First-principles data

amorphous phase of In-Ga-Zn-O with 1:3:2 cation stoichiometry, O atom (bonded to 3 Ga and 1 Zn at 1.85 to 2.12 Å), quenched sample no. 3, free of defects; r²SCAN with semicore states (remark: such values missed their lab check; a learned potential made the glass); quadrupole coupling C_Q of ¹⁷O 2.70 MHz
a-InGaZnO$_{4}$ model prepared by cooling at 270 K/ps, O atom (bonded to 3 Ga at 1.88 to 1.91 Å), quenched sample no. 2, free of defects; HSE06 on r²SCAN geometries (remark: such values missed their lab check; a learned potential made the glass); quadrupole coupling C_Q of ¹⁷O 5.47 MHz
amorphous phase of In-Ga-Zn-O with 2:3:1 cation stoichiometry, O atom (bonded to 3 In and 1 Zn; 2.81 Å from the defect) at an O vacancy holding two H (charge 0; as two H on metals; the missing O was bonded to 2 In, 1 Ga and 1 Zn; nearest metals In at 1.8 Å, Ga at 2.1 Å, Zn at 2.4 Å, In at 2.4 Å and In at 3.4 Å); LAK on r²SCAN geometries (remark: such values missed their lab check; a learned potential made the glass; the sign means little, as η is near 1); quadrupole coupling C_Q of ¹⁷O -2.83 MHz
amorphous phase of In-Ga-Zn-O with 3:1:2 cation stoichiometry, O atom (bonded to 3 In and 1 Zn; 3.06 Å from the defect) at an O vacancy holding two H (charge 0; as two H on metals; the missing O was bonded to 2 In, 1 Ga and 1 Zn; nearest metals In at 2.1 Å, In at 2.1 Å, Ga at 2.3 Å, Zn at 2.8 Å and Ga at 3.3 Å); LAK on r²SCAN geometries (remark: such values missed their lab check; a learned potential made the glass; includes a lasting rearrangement of the glass); quadrupole coupling C_Q of ¹⁷O 2.40 MHz
amorphous phase of In-Ga-Zn-O with 5:1:6 cation stoichiometry, O atom (bonded to 2 In and 1 Zn; to 2 In and 2 Zn without the defect; 1.61 Å from the defect) at interstitial H (charge +1; as a hydroxyl; nearest metals Zn at 2.4 Å, Zn at 2.4 Å, In at 2.5 Å, Zn at 2.8 Å and In at 2.9 Å); LAK on r²SCAN geometries (remark: such values missed their lab check; a learned potential made the glass); quadrupole coupling C_Q of ¹⁷O 2.97 MHz
amorphous In-Ga-Zn oxide (In:Ga:Zn = 2:1:1), O atom (bonded to 1 In and 2 Ga; 3.19 Å from the defect) at interstitial H (charge -1; as H on metal; nearest metals Zn at 1.6 Å, In at 1.8 Å, In at 3.2 Å, In at 3.4 Å and Ga at 3.5 Å); LAK on r²SCAN geometries (remark: such values missed their lab check; a learned potential made the glass; usually not the lowest form at this charge; includes a lasting rearrangement of the glass); quadrupole coupling C_Q of ¹⁷O 4.10 MHz
amorphous phase of In-Ga-Zn-O with 1:3:6 cation stoichiometry, O atom (bonded to 1 Ga and 2 Zn at 1.79 to 1.93 Å), quenched sample no. 4, free of defects; LAK on r²SCAN geometries (remark: such values missed their lab check; a learned potential made the glass; the sign means little, as η is near 1); quadrupole coupling C_Q of ¹⁷O -4.36 MHz
amorphous phase of In-Ga-Zn-O with 4:2:3 cation stoichiometry, O atom (bonded to 4 In at 2.12 to 2.27 Å), quenched sample no. 4, free of defects; LAK on r²SCAN geometries (remark: such values missed their lab check; a learned potential made the glass); quadrupole coupling C_Q of ¹⁷O -3.26 MHz
non-crystalline In-Ga oxide of metal composition In:Ga = 3:1, O atom (bonded to 3 In and 1 Ga; 3.98 Å from the defect) at interstitial H (charge -1; as H on metal; nearest metals In at 1.8 Å, In at 1.9 Å, Ga at 3.1 Å, In at 3.2 Å and In at 3.4 Å); LAK on r²SCAN geometries (remark: such values missed their lab check; a learned potential made the glass; usually not the lowest form at this charge; includes a lasting rearrangement of the glass); quadrupole coupling C_Q of ¹⁷O -2.38 MHz
amorphous Ga-Zn oxide (Ga:Zn = 1:2), O atom (bonded to 1 Ga and 3 Zn; to 4 Zn without the defect; 2.72 Å from the defect) at interstitial H (charge -1; as H on metal; nearest metals Zn at 1.6 Å, Zn at 1.8 Å, Zn at 2.8 Å, Zn at 3.2 Å and Ga at 3.3 Å); LAK on r²SCAN geometries (remark: such values missed their lab check; a learned potential made the glass; usually not the lowest form at this charge; includes a lasting rearrangement of the glass); quadrupole coupling C_Q of ¹⁷O 2.36 MHz
amorphous phase of In-Ga-Zn-O with 2:2:1 cation stoichiometry, O atom (bonded to 3 In and 1 Zn; to 3 In without the defect; 3.26 Å from the defect) at interstitial H (charge +1; as a hydroxyl; nearest metals In at 2.4 Å, In at 2.6 Å, Ga at 2.7 Å, In at 3.1 Å and In at 3.3 Å); r2SCAN (remark: such values missed their lab check; a learned potential made the glass; includes a lasting rearrangement of the glass); quadrupole coupling C_Q of ¹⁷O -2.51 MHz; field-gradient asymmetry η 0.52
amorphous Ga2O3, O atom (bonded to 3 Ga at 1.85 to 1.90 Å) (the lower in coupling of 2 such), defect-free, quenched sample 3; r²SCAN with semicore states (remark: such values missed their lab check; a learned potential made the glass); quadrupole coupling C_Q of ¹⁷O 4.52 MHz